Calculated properties

- ScBN2 [R3m]: r2SCAN+SOC (remark: doubtful) hole mass (harmonic mean over directions) 0.723 m_e
- InGaN2 [Cm]: PBEsol hole mass (harmonic mean over directions) 0.176 m_e
- BaBiS2F [P4/nmm]: PBE+D3(BJ) hole mass (harmonic mean over directions) 0.810 m_e
- CdZn3Te4 [Cm], -2.25% equibiaxial strain in (001): GLLB-SC hole mass (harmonic mean over directions) 0.223 m_e
- GeSi3O8 [P3], at p = 1.5 GPa: r²SCAN hole mass (harmonic mean over directions) 1.914 m_e
- In4TeSeS2, atomically thin sheet: optB86b-vdW hole mass (harmonic mean over directions) 0.275 m_e
- SnGe2SiO8 [C2/m], -3% equibiaxial strain in (001): r2SCAN+D3(BJ) hole mass (harmonic mean over directions) 1.549 m_e
- Li2TaNbS6 [R3], -2% equibiaxial strain in (0001): PBE hole mass (harmonic mean over directions) 0.638 m_e, energy relative to the unstrained cell 4.902 meV/atom, mean in-plane stress, positive in tension -1.975 GPa
- RbPbI2Br [P4/mmm], at 2 GPa: PBE+D3 hole mass (harmonic mean over directions) 0.068 m_e
- rhombohedral diindium trioxide, +1.5% shear, axes [1-100] and [0001]: LDA (remark: doubtful) hole mass (harmonic mean over directions) 1.579 m_e
- K2PtC2 [P-3m1]: r²SCAN (remark: doubtful) hole mass (harmonic mean over directions) 0.471 m_e
- In2GeSiO7 [Cm]: PBE (remark: doubtful) hole mass (harmonic mean over directions) 1.731 m_e